| Formula | Symmetry | Functional | Result |
|---|---|---|---|
| Au12In3Al | P4/mmm, no. 123 | r2SCAN | average atomic basin volume of gold from Bader analysis 19.4 Å3; average atomic basin volume of indium from Bader analysis 15.5 Å3; average atomic basin volume of aluminum from Bader analysis 8.2 Å3 |
| Ca3Pd2Au2 | C2/m, no. 12 | r2SCAN | average atomic basin volume of calcium from Bader analysis 14.0 Å3; average atomic basin volume of palladium from Bader analysis 26.2 Å3; average atomic basin volume of gold from Bader analysis 30.5 Å3 |
| MgHf2Zr2 | Cmcm | r2SCAN | average atomic basin volume of magnesium from Bader analysis 8.0 Å3; average atomic basin volume of hafnium from Bader analysis 25.5 Å3; average atomic basin volume of zirconium from Bader analysis 27.4 Å3 |
| Y8RhIn3 | P63mc, no. 186 | r2SCAN | average atomic basin volume of yttrium from Bader analysis 19.8 Å3; average atomic basin volume of rhodium from Bader analysis 41.1 Å3; average atomic basin volume of indium from Bader analysis 44.9 Å3 |
| Rb3BiBr6 | Pnma | r2SCAN+rVV10 | average atomic basin volume of rubidium from Bader analysis 29.0 Å3; average atomic basin volume of bismuth from Bader analysis 21.7 Å3; average atomic basin volume of bromine from Bader analysis 41.7 Å3 |
| Ag2ZnF6 | P21/c, no. 14 | r2SCAN | average atomic basin volume of silver from Bader analysis 15.9 Å3; average atomic basin volume of zinc from Bader analysis 8.7 Å3; average atomic basin volume of fluorine from Bader analysis 14.6 Å3 |
| Li2Ti6O13 | C2/m, no. 12 | r2SCAN | average atomic basin volume of lithium from Bader analysis 3.7 Å3; average atomic basin volume of titanium from Bader analysis 7.1 Å3; average atomic basin volume of oxygen from Bader analysis 15.3 Å3 |
| Mg5NiAu6 | Immm | r2SCAN | average atomic basin volume of magnesium from Bader analysis 5.6 Å3; average atomic basin volume of nickel from Bader analysis 12.1 Å3; average atomic basin volume of gold from Bader analysis 26.8 Å3 |
| ScZr2Rh2 | Cmcm | r2SCAN | average atomic basin volume of scandium from Bader analysis 11.1 Å3; average atomic basin volume of zirconium from Bader analysis 16.4 Å3; average atomic basin volume of rhodium from Bader analysis 23.8 Å3 |
| TiNb4S8 | P63/mmc, no. 194 | r2SCAN | average atomic basin volume of titanium from Bader analysis 9.3 Å3; average atomic basin volume of niobium from Bader analysis 13.2 Å3; average atomic basin volume of sulfur from Bader analysis 22.0 Å3 |
| Pd8AsS2 | C2/m, no. 12 | r2SCAN | average atomic basin volume of palladium from Bader analysis 15.6 Å3; average atomic basin volume of arsenic from Bader analysis 14.5 Å3; average atomic basin volume of sulfur from Bader analysis 14.2 Å3 |
| C20H12ClFO2S | P-1, no. 2 | r2SCAN+rVV10 | average atomic basin volume of carbon from Bader analysis 10.6 Å3; average atomic basin volume of hydrogen from Bader analysis 6.2 Å3; average atomic basin volume of oxygen from Bader analysis 16.5 Å3; average atomic basin volume of sulfur from Bader analysis 15.6 Å3; average atomic basin volume of chlorine from Bader analysis 28.6 Å3; average atomic basin volume of fluorine from Bader analysis 16.4 Å3 |
| CuAsSe2 | Pnma, no. 62 | r2SCAN+rVV10 | average atomic basin volume of copper from Bader analysis 14.4 Å3; average atomic basin volume of arsenic from Bader analysis 20.9 Å3; average atomic basin volume of selenium from Bader analysis 25.8 Å3 |
| AcBr3 | P63/m, no. 176 | r2SCAN+rVV10 | average atomic basin volume of actinium from Bader analysis 23.9 Å3; average atomic basin volume of bromine from Bader analysis 34.8 Å3 |
| AgPH2Se4 | P1 | r2SCAN | average atomic basin volume of silver from Bader analysis 24.4 Å3; average atomic basin volume of phosphorus from Bader analysis 15.8 Å3; average atomic basin volume of hydrogen from Bader analysis 7.3 Å3; average atomic basin volume of selenium from Bader analysis 32.9 Å3 |
| YAu4Zn | C2/m, no. 12 | r2SCAN | average atomic basin volume of yttrium from Bader analysis 15.3 Å3; average atomic basin volume of gold from Bader analysis 22.5 Å3; average atomic basin volume of zinc from Bader analysis 12.0 Å3 |